- gaseous Hf(OMe)4(PH3)⁺, doublet, rearranged, cation of: tetramethoxo(phosphine)hafnium: ωB97X-D3(BJ) zero-point energy 5.330 eV
- gaseous RuF⁺, quintet, cation of: ruthenium monofluoride: ωB97X-D3(BJ) zero-point energy 0.044 eV, harmonic wavenumber 715 cm-1
- gaseous BH2(SiMe3)⁺, doublet, rearranged, cation of: (trimethylsilyl)borane: ωB97X-D3(BJ) zero-point energy 3.595 eV
- gaseous MnBr⁻, sextet, anion of: manganese monobromide: ωB97X-D3(BJ) zero-point energy 0.009 eV, harmonic wavenumber 144 cm-1